Cl-covered m-HfO$_{2}$($\bar{1}$11) (terminal: 2.3 nm⁻², bridging: 6.9 nm⁻²), reaction Cl* + Hf(NMe2)4 → NMe2* + HfCl(NMe2)3 (Hf(NMe2)4 = tetrakis(dimethylamido)hafnium), surface cell area 1.31 nm², p = 10 Pa by transition-state theory on HSE06-D3(BJ)//r2SCAN+rVV10 (remark: r2SCAN+rVV10 missed its lab check on sticking probabilities; a lower path may exist; includes the strain of a crowded layer) → log10 of net reaction events per site per second at 150 °C, disregarding competing reactions -14.9, log10 of net reaction events per site per second at 250 °C, disregarding competing reactions -13.2, log10 of net reaction events per site per second at 350 °C, disregarding competing reactions -12.0, log10 of net reaction events per site per second at 450 °C, disregarding competing reactions -11.1